When Ni6SnSe2 (I4mm) is calculated with r²SCAN, the theoretical band gap is 0.00 eV.
We ran HSE06 with spin-orbit coupling on ordered Mg0.5Cd0.5S (F-43m) and found that its theoretical band gap is 3.01 eV.
We ran r2SCAN+rVV10 on RbBiAl2O6 (P312) and found that its theoretical band gap is 2.92 eV.
We ran LAK on K2SiP2 (Ibam) and found that its theoretical band gap is 1.70 eV.
When YAuO2 (P63/mmc) is calculated with r2SCANh, the theoretical band gap is 3.66 eV.
We ran GW (G₀W₀@HSE06) on AlSi2P5 (P2_1) (start: HSE06) and found that its theoretical band gap is 0.37 eV.
When SrGeF6 (R-3) is calculated with HSE, the theoretical band gap is 8.73 eV.
When CsSrF3 (Pm-3m) is calculated with HSE, the theoretical band gap is 8.39 eV.